Calculated properties

Ca2Ni3O8 in C2/m; hybrid DFT (HSE06); calculated band gap: 2.48 eV
orthorhombic lanthanum indium oxide; DD-r2SCANH with spin-orbit coupling; calculated band gap: 5.24 eV
LuIn8Ga16Al7O48 in C2, no. 5; r2SCANh; calculated band gap: 3.62 eV
Tl2GeS3 in P-1, no. 2; DFT (r2SCAN); calculated band gap: 1.95 eV; vs observed: band gap 2.3 eV
ScReAl in Cmcm, no. 63; DFT (r2SCAN); calculated band gap: 0.00 eV
Ni5Be3 in P4/mmm, no. 123; DFT (r2SCAN); calculated band gap: 0.00 eV
Cu4Rh3Sb(SO4)8 in C2/m, no. 12; hybrid DFT (HSE06); calculated band gap: 1.77 eV
In3VO7 in Cmcm, no. 63; r2SCAN+U; calculated band gap: 1.79 eV